compound; space group; system; functional; remark; result
zinc blende indium arsenide; F-43m; point defect F_i; r2SCAN+rVV10 with HSE06 band edges + a hydrogenic model with r2SCAN's band mass; "a lower state may be missing; spin-orbit coupling matters here, and is left out; this method missed its lab check"; "E(0/-1) - E_VBM 0.02 eV; E_CBM - E(0/-1) 0.40 eV"
vanadium on W's site in free-standing monolayer WS2 (2H) under 2% biaxial tension; -; -; hybrid DFT (HSE06); "the carrier is lower when delocalised; such values missed their lab check"; "E(+1/0) - E_VBM -0.37 eV; E_CBM - E(+1/0) 2.25 eV; vacuum-referenced (+1/0) charge transition level -6.40 eV"